Computed values

We ran r2SCAN+SOC on MgTi2Sn in P4/mmm, No. 123 and found that its N(E) within ~0.4 eV of E_F is 0.920 states/eV per atom. We ran HISS+SOC on FrCdI3 (001) in C2/m, No. 12 (12.2 Å slab) (remark: doubtful: it includes the strain energy of another functional's geometry) and found that its surface formation energy is 0.0 J m⁻². We ran SevenNet-l3i5 (machine-learned potential) on palladium substituting for germanium (Pd_Ge) in germanium disulphide in I-42d, No. 122 (1 of 10 replaced) and found that its substitution energy E_sub is 1.9 eV. We ran HSEsol on a neutral tin-on-niobium antisite (Sn_Nb) (site 5 of 6) in Nb14PtSn in Cmmm, No. 65 (cell size N_atoms = 32) and found that its N(E) within ~0.4 eV of E_F is 0.728 states/eV per atom. When AgZnPSO3 in P1, No. 1 is calculated with PBEsol, the static dielectric constant ε_0 is 8. We ran HSE06 on L12 PdCu3 and found that its N(E) within ~0.4 eV of E_F is 0.247 states/eV per atom. We ran PBEsol on zinc substituting for aluminum (Zn_Al) (next to 8 Al and 6 Cr) in Cr4Al3 in I4/mmm, No. 139 (1 of 15 replaced) and found that its unit cell dimension a is 2.952 Å, its lattice parameter c is 20.15 Å, its mean distance between the dopant and its 14 nearest neighbours is 2.763 Å and its change in cell volume per atom is -0.122 %. When Ag2AuIn (11-20) in P3m1, No. 156 (7.5 Å slab) is calculated with WC (remark: doubtful: it includes the strain energy of another functional's geometry), the surface formation energy is 0.9 J m⁻². We ran r²SCAN on RuNi2Cu (11-20) in P-6m2, No. 187 (7.7 Å slab) and found that its N(E) within ~0.2 eV of E_F is 1.356 states/eV per atom. We ran HSE06 on BiSb3O2S4 in Cm, No. 8 (remark: doubtful: it includes the strain energy of another functional's geometry) and found that its ΔE_mix vs. Cmc21 Bi2OS2 and Cmc21 Sb2OS2 is 3.196 meV/atom. We ran r2SCAN+D3(BJ) on phosphorus substituting for sulfur (P_S) in ordered In0.5Ga0.5S0.5Se0.5 in C2/m, No. 12 (1 of 6 replaced) (remark: doubtful) and found that its total magnetic moment per cell is 0.355 Bohr magnetons and its largest local magnetic moment (spin contribution) is 0.141 Bohr magnetons. We ran r²SCAN on a neutral silicon-on-nickel antisite (Si_Ni) (next to 5 Si and 3 V) in VNi2Si3 in R3m, No. 160 (cell size N_atoms = 24) and found that its N(E) within ~0.4 eV of E_F is 0.516 states/eV per atom. We ran AM05 on silicon substituting for tin (Si_Sn) (site 1 of 3) in MgMn6Sn6 in P6/mmm, No. 191 (16.7% Si-doped) and found that its N(E) within ~0.4 eV of E_F is 0.669 states/eV per atom, its spin polarisation in the vicinity of the Fermi level is -20.44 % and its largest local magnetic moment (spin contribution) is 2.158 Bohr magnetons. When iron substituting for titanium (Fe_Ti) in TiSn3SSe7 in P3m1, No. 156 (1 of 4 replaced) is calculated with LDA (remark: doubtful: the moment doesn't fit the electron count, so bands are partly filled on this k-mesh), the total magnetic moment per cell is 3.332 Bohr magnetons and the largest local magnetic moment (spin contribution) is 2.608 Bohr magnetons. We ran SG4 on gold substituting for mercury (Au_Hg) (site 2 of 2) in BeHg3Te4 in Amm2, No. 38 (1 of 12 replaced) and found that its substitution energy E_sub is 0.5 eV. We ran HSE06+D3(BJ) on Pt5PdTe4S8 in P1, No. 1 and found that its computed bandgap is 0.3 eV. When orthorhombic yttrium indate is calculated with vdW-DF-cx, the hole effective mass (harmonic mean over directions) is 1.160 mₑ. When TiMnO4 in P2/c is calculated with PBEsol (remark: not the ground state), the electron effective mass is 0.89 mₑ. We ran HSE06+D3(BJ) on a 2D form of PdTaF6 in C2/m, No. 12 (1 ML) and found that its computed bandgap is 0.0 eV. We ran r²SCAN on Pd2Pt7AuAg in Cm and found that its mass per unit volume is 18.25 g/cm^3, its mean nearest-neighbour distance is 2.757 Å, its unit cell dimension a is 14.40 Å, its unit-cell parameter b is 3.915 Å, its lattice parameter c is 6.270 Å and its lattice angle β of the conventional cell is 104.2 deg. When ordered Sn0.5Ge0.5Se0.5Te0.5 (010) in Cc, No. 9 (12.6 Å slab) is calculated with LDA, the conduction band minimum below the vacuum level is 4.3 eV. We ran PBEsol on ordered Zr0.5Ti0.5As in P63mc, No. 186 and found that its mean atomic volume is 18 Å³/atom. We ran TM on VCr2Mn3 in P4/mmm, No. 123 (remark: doubtful: the cells may be in different spin or electronic states, so their differences needn't come from the stated change) and found that its N(E) within ~0.4 eV of E_F is 1.259 states/eV per atom. When Ta3W2Ru (110) in P4/mmm, No. 123 (9.0 Å slab) is calculated with r²SCAN, the WF is 4.7 eV.